r²SCAN+rVV10 gives the reaction [C4H9S]* + Ru(EtCp)(NC4H4) → EtCp* + [C4H9S]Ru(NC4H4) (Ru(EtCp)(NC4H4) = (ethylcyclopentadienyl)(pyrrolyl)ruthenium) at a full inhibitor layer of butanethiol (bound by BuSH → C4H9S* + ½ H2; 6.1 per nm²), less one molecule per cell, on Cu (111), bare (1.48 nm² cell) (remark: an inhibitor lifts off the surface, over an unknown barrier; an unconfirmed saddle; includes a rearrangement of the surface) a partial charge of the reacting Cu atom at the transition state from Bader analysis of 0.10 e, a partial charge of the reacting S atom at the transition state from Bader analysis of -0.37 e and a partial charge of the reacting Ru atom at the transition state from Bader analysis of 0.77 e.